{"compound": "a single Mg adatom on monolayer 1T-ZrS2", "method": "DFT-PBEsol", "remark": "the same calculation in r2SCAN+rVV10 missed its lab check on metal adatoms", "adsorption energy from the free atom (negative if bound) [eV]": -2.187}
{"compound": "ZrB2", "space_group": "P6/mmm", "system": "cleavage on the (11-20) plane, AlB2-type structure, cut between atomic planes 1.58 Å apart, with Zr and B outermost on both sides", "method": "RPBE on rescaled r²SCAN geometries", "remark": "not checked against measurements", "relaxed work of separation (both faces together, in the 1×1 cell) [J/m²]": 6.49, "rigid work of separation (both faces together, unrelaxed) [J/m²]": 6.82, "peak traction (in rigid separation, estimated at r2SCAN's peak opening) [GPa]": 52.8}
{"compound": "amorphous In-Zn oxide (In:Zn = 1:5)", "system": "O atom (bonded to 1 In and 3 Zn at 1.99 to 2.08 Å), defect-free, quenched sample 3", "method": "r²SCAN with semicore states", "remark": "such values missed their lab check; a learned potential made the glass", "quadrupole coupling C_Q of ¹⁷O [MHz]": -2.51}
{"compound": "a-HfO2 with OH coverage of 6.7 nm⁻²", "system": "N atom (in a molecule with no bond to the surface; bonded to H and 2 C) of intact adsorbed pyrrole, at a coverage of 0.84/nm²", "method": "HSE06 ΔSCF on r²SCAN+rVV10 geometries", "remark": "not checked against measurements; one small patch, and a learned potential made the glass", "core-level N 1s binding-energy shift (relative to N bonded to H and 2 C in gaseous pyrrole) [eV]": -0.90}